## RuCuAl4 (P4/nmm), (100) slab, t_film = 4.1 Å
PBE results
vacuum work function: 4.4 eV